O-site N near the a-SiO2/a-InGaZnO4 interface (at a depth of 1.3 Å in amorphous SiO2 from interface 1, with 2 Si and 1 Zn nearest neighbors) was studied in r²SCAN (remark: one site in one model; the same calculation in HSE06 missed its lab check), where its (0/-1) charge transition level above the VBM of amorphous InGaZnO4 equals 1.09 eV.